Calculated properties

hexagonal NbNiSn (P63/mmc) was studied in r2SCAN meta-GGA, where its V_zz(Nb) equals -16.9 ×10²¹ V/m², its Nb quadrupolar asymmetry parameter η_Q equals 0.00, its Nb NQCC (absolute value) equals 131 MHz, its highest pure quadrupole resonance frequency of niobium equals 21.8 MHz, its V_zz(Ni) equals -4.02 ×10²¹ V/m² and its Ni quadrupolar asymmetry parameter η_Q equals 0.00. rhombohedral Hg2TeS (R3m) was studied in r2SCAN+rVV10, where its ΔE_f equals -0.14 eV per atom. tetragonal Ti5InGa4 (P4/mmm) was studied in r2SCAN meta-GGA, where its reflectance at a wavelength of 450 nm equals 46 %, its reflectance at a wavelength of 550 nm equals 48 %, its reflectance at a wavelength of 633 nm equals 49 % and its reflectance at a wavelength of 650 nm equals 50 %. Within r2SCAN meta-GGA, tetragonal MgPd6Al (P4/mmm) is found to have an unscreened intraband plasma energy of 5.31 eV, a lowest unscreened intraband plasma energy over electric-field directions of 5.23 eV, a Q_LSP (−ε′/ε″) at 633 nm of 0.26, a solar-weighted absorptance of an optically thick sample of 34 %, a luminous transmittance of a 10 nm thick film of 20 % and a spectral width of the hyperbolic regime of 0.00 eV. Within r2SCAN meta-GGA, tetragonal AgGaGeS4 (I-4) is found to have a V_zz(Ge) of 1.66 ×10²¹ V/m², a Ge quadrupolar asymmetry parameter η_Q of 0.00, a Ge NQCC (absolute value) of 7.85 MHz, a highest pure quadrupole resonance frequency of germanium of 1.31 MHz, a V_zz(S) of 12.7 ×10²¹ V/m² and a S quadrupolar asymmetry parameter η_Q of 0.99. Within r2SCAN meta-GGA, La3RhZn (C2/m) is found to have a CIELAB lightness of 81, an a* (CIELAB colour) of -1, a b* coordinate in CIELAB colour space of 6 and a C*_ab of 6. Within r2SCAN+rVV10, orthorhombic CsLi2As (Pmmn) is found to have an energy above the hull (EAH) of 0.0 meV/atom, an atomisation energy per atom of 2.49 eV per atom and a ρ_calc of 3.49 g/cm³. cubic Ni3PtO (Pm-3m) was studied in r2SCAN meta-GGA, where its density of electronic states at ε_F equals 0.61 per eV per atom.